Simulation summary

HNMe2 adsorbed on chlorinated α-Al2O3(0001), with 5.1 terminal Cl and 5.1 bridging OH per nm², coverage 0.73 per nm², intact; r²SCAN+rVV10 (remark: distant slab atoms move, so it may depend on the cell's size; at best metastable, as a reacted form is lower in r2SCAN+rVV10); Bader net charge on the adsorbed molecule or its fragments 0.01 e; vacuum level shift ΔE_vac due to adsorption -0.84 eV
monolayer of MoS2, then modified (S replaced by 2 O: 8.6 per nm²), recoil ejection of MoO from the surface, kick along the outward normal to the group MoO as a whole with ligands that it shared with its neighbours, which has 3 Mo-S, 3 Mo-O and 1 O-Mo bonds to the surface and whose Mo lies 3.35 Å below the highest atom, 1.40 nm² cell at 0 K, one trajectory after a recoil of 11.96 eV, the departing fragment being the kicked atoms with any ligands that hung on them, less any that have broken away; r²SCAN molecular dynamics; rise of the leaving fragment at t = 13.24 fs 0.58 Å; rise of the leaving fragment at t = 24.29 fs 1.00 Å; rise of the leaving fragment at t = 39.13 fs 1.53 Å; rise of the leaving fragment at t = 55.26 fs 2.05 Å; rise of the leaving fragment at t = 71.91 fs 2.51 Å; rise of the leaving fragment at t = 95.89 fs 3.04 Å
regular Si atom (as a self-trapping site) near the interface of HfO2/nitrided SiO2 on Si(001), 1.1 Å into the amorphous SiO2 from interface 3, the second interface of SiO2 with HfO2, at a site bonded to 2 N + 2 O; TASK (remark: one site in one model; shallow levels aren't counted); equilibrium charge state for any Fermi level position in the Si gap 0.00 e
reaction Ru(PhEt)(chd)* → Ru(PhEt)* + chd* on Ru(0001) precovered with 3.8 NH per nm², 1.59 nm² cell, PhEt: ethylbenzene, chd: 1,3-cyclohexadiene; RPBE//rev-vdW-DF2 (remark: the path may rise further; only an estimate, as no saddle converged); E_TS − E(gas-phase reactant) 2.73 eV
clean Pd(111), C atom (bonded to O and Mo; one of 3 alike) of intact adsorbed Mo(CO)6, coverage 0.95 per nm²; r²SCAN+rVV10 (remark: at best metastable, as a reacted form is lower); bond length d(C-O) 1.14 Å; bond length d(C-Mo) 2.00 Å; height z (z = 0 at the top heavy atom of the adsorbate-free surface) 3.7 Å
Al3Ni2 [P-3m1], Nb solute, rich limits set by the pure elements or spontaneous vacancies, ignoring other compounds; RPBE on r²SCAN geometries (remark: the same calculation in r2SCAN missed its lab check; may not be converged with the cell's size; this route is in doubt); Q (V_Ni mechanism, equilibrium, Ni-rich, from the most stable site) 5.67 eV; equilibrium E_a for Ni-vacancy-assisted diffusion from the ground-state site, Al-rich 1.70 eV
aqueous [Au(C2H7NO)2(H2O)]³⁺, square planar, singlet, ligand bound by 1 alcohol OH and 2 amine N, protonated at alcohol O and coordinated alcohol O; ligand, in any protonation state: ethanolamine; ωB97M-V/SMD//B3LYP-D4 with no outer waters; HOMO energy -11.620 eV; lowest virtual orbital energy ε_L (possibly a diffuse state) -2.224 eV; continuum solvation free energy ΔG_solv -1829.2 kJ/mol; dipole moment (origin at the center of mass) 6.55 D
phosphorus diffusion along the CSL heterointerface of Rh(111) and O-terminated low-quartz SiO2(0001), matched at 13:4 surface cells, rotated by 13.9°, SiO2 strained by -1.5% and -1.5%; DFT (PBEsol) (remark: the same calculation in r2SCAN missed its lab check; an idealized interface; metastable, as the host can rebuild around the defect); sum of migration energy along [-101] and any defect formation energy 1.83 eV; sum of migration energy along [1-21] and any defect formation energy 1.83 eV; minimum activation energy over directions, referenced to bulk diffusion -0.70 eV; lowest grain-boundary diffusion activation energy relative to bulk, including the segregation energy -2.11 eV
cleavage of the Ga–N bond by HCl in water for the GaCl2(H2O)-NH2 cluster model of GaN, 3 further explicit waters, etchant at 1 mol/L, its parts already together, a path on which the metal first binds the new group; r²SCAN-D4/SMD//B3LYP-D4 (remark: this method missed its lab check; the change with temperature is unreliable; the metal has fewer neighbors than in many solids, so may react far more easily than its film; the metal may hold too few waters; ωB97M-V's barriers on metals are below measured ones); log10 of the Eyring rate constant per bond (s⁻¹) at 80 °C and 1 M preassociated etchant 6.7
Ga2O3 with an amorphous structure, O atom (bonded to 3 Ga at 1.85 to 2.21 Å), defect-free, quenched sample 5; LAK on r²SCAN geometries (remark: such values missed their lab check; a learned potential made the glass); oxygen-17 quadrupolar coupling C_Q 6.42 MHz
bare Ir(111), band of the C-H stretch of CH bonded to two C and Ru (the lower in wavenumber of 2 such; one mode per cell) at the reacting site after the step Ru(EtCp)2 → C14H17Ru* + H* (Ru(EtCp)2 dissociates at a C-H bond of an ethyl's CH3), 1.0 nm² cell; rev-vdW-DF2 (remark: not checked against measurements; the product may have lower forms); IR band intensity per simulation cell (electric field along the surface normal) 0.2 km/mol
hydroxylated WZ ZnO(10-10) (per nm²: 3.0 terminal OH, 3.0 μ-OH, 3.0 H2O), band of the Zn-O stretch of OH2 bonded to Zn (mixed with the antisymmetric Zn-O stretch of OH bonded to three Zn; 4 modes per cell), 1.3 nm² cell; rev-vdW-DF2 (remark: not checked against measurements); IR band intensity per simulation cell (electric field along the surface normal) 23 km/mol
amorphous In-Ga mixed oxide with a molar In-to-Ga ratio of 3:1, Ga atom (bonded to 4 O; to 6 O without the defect; 2.49 Å from the defect) at an O vacancy holding one H (charge +1; as H on metal; the missing O was bonded to 3 In and 1 Ga; nearest metals In at 2.0 Å, In at 2.4 Å, Ga at 2.5 Å, In at 2.6 Å and In at 2.8 Å); HSE06 on r²SCAN geometries (remark: such values missed their lab check; a learned potential made the glass; includes a lasting rearrangement of the glass); NQCC C_Q for Ga-71 28.3 MHz
amorphous mixed oxide of indium, gallium and zinc in the atomic proportions 10:1:1, In atom (bonded to 5 O and 1 H; to 6 O without the defect; 2.32 Å from the defect) at an O vacancy holding one H (charge +1; as H on metal; the missing O was bonded to 2 In and 1 Ga; nearest metals Ga at 2.0 Å, In at 2.3 Å, In at 2.7 Å, Zn at 3.7 Å and Ga at 3.8 Å); HSE06 on r²SCAN geometries (remark: such values missed their lab check, which had only other elements; a learned potential made the glass); C_Q(¹¹⁵In) 361 MHz
TiSi2 [Cmcm], vacancy-assisted Zr migration, on Ti's site, paired with a vacancy of Ti, axes a < c < b; r2SCAN meta-GGA (remark: not checked against measurements; an upper bound; activation energies built on it missed their lab check); activation energy for migration in the [001] direction 5.55 eV; upper bound on E_m for in-plane migration in (010) 6.23 eV; upper bound on the 3D migration barrier 7.22 eV; energy of the highest solute–vacancy exchange transition state above the lowest-energy solute–vacancy pair 4.31 eV
a shorted capacitor of wurtzite Al0.67Sc0.33N (0001) between Pt(111) electrodes, 8 cation planes thick, ordered alloy with zigzag chains of the rarer cation, fcc Pt strained to fit the film, abrupt single-domain model, polarized from bottom to top, with one N moved from the film's outermost layer into the electrode at the top interface, one per 55 Å², neutral cell; spin-polarized r²SCAN+rVV10 on geometries relaxed without spin (remark: not checked against measurements); E(N moved into electrode) − E(N on its original site) 3.11 eV